First-principles data

nitrogen-containing SiO$_2$ on the ±(0001) surfaces of 4H-SiC, O vacancy (charge 0; 4.3 Å into the amorphous SiO2 from the interface at the C face (000-1) of 4H-SiC; nearest its centre are Si at 1.3 Å, Si at 1.4 Å and O at 2.3 Å) in a stack by PBEsol on HSE06 geometries (remark: atoms' shifts narrowly missed their lab check; one small model of the interface) => defect-induced Si 2p BE shift in the initial-state approximation (one atom, 3.6 Å from the defect center) 0.04 eV, defect-induced O 1s BE shift in the initial-state approximation (one atom, 3.7 Å from the defect center) 0.03 eV, defect-induced Si 2p core-level binding energy shift (initial-state approximation, mean of 2 atoms at 3.7 Å from the defect centre) 0.01 eV